DFT results

HSE06 predicts that orthorhombic ordered PbS<sub>0.2</sub>Se<sub>0.8</sub> (space group Immm, orthorhombic) has a calculated band gap E<sub>g</sub> of 0.8 eV.
HISS predicts that monoclinic In<sub>4</sub>AlP<sub>2</sub>As<sub>3</sub> (space group Cm, monoclinic) has a calculated band gap E<sub>g</sub> of 1.5 eV.
HLE17 gives tetragonal Y-Ag-Zn compound Y<sub>4</sub>AgZn (space group P4/mmm, tetragonal) a calculated band gap E<sub>g</sub> of 0.0 eV.
HSE06 predicts that La3Al2Sn2 (space group Immm) has a calculated band gap E<sub>g</sub> of 0.0 eV.